SrFeRuGe₂ (space group I4̄m2, tetragonal) | DFT (r2SCAN) | λ_dip (reflectance) 610 nm | reflectance at the dip 45 %
ZrTi₅ (space group C2/c, monoclinic) | DFT (r2SCAN) | d ln μ/d ln V of the magnetic moment μ 5.00 | bulk modulus 99.5 GPa
C₁₅H₁₀F₃NO₂ (space group P2₁, monoclinic) | hybrid DFT (HSE06) | computed energy band gap 3.7 eV
La₅RhSi₂ (space group Pnma, orthorhombic) | DFT (r2SCAN) | enthalpy of formation -0.7 eV per atom
CdFe2AsO4 (space group C2/c) | r²SCAN+U | mean atoms-in-molecules (AIM) charge on Cd 1.28 e | mean atoms-in-molecules (AIM) charge on Fe 1.42 e | mean atoms-in-molecules (AIM) charge on As 1.06 e | mean atoms-in-molecules (AIM) charge on O -1.29 e
MnS₃O₉ (space group Cc, monoclinic) | r²SCAN+U | ⟨V_Bader⟩(Mn) 11.0 Å^3 | ⟨V_Bader⟩(S) 7.5 Å^3 | ⟨V_Bader⟩(O) 16.9 Å^3
Cu₃Al (space group P6₃/mmc, hexagonal) | DFT (r2SCAN) | shear modulus 54.8 GPa | Young's modulus 147 GPa | Poisson's coefficient ν 0.34 | ρ 7.49 g/cm³ | bulk modulus 152 GPa | A^U 0.50; vs experiment: Cu3Al (bcc, Im-3m): Young's modulus = 81.4 GPa (polycrystal, 873 K)
CrRhAl₂ (space group Fm3̄m, cubic) | DFT (r2SCAN) | Im ε_inter at ħω = 3 eV 11 | Im ε_inter at ħω = 5 eV 8.6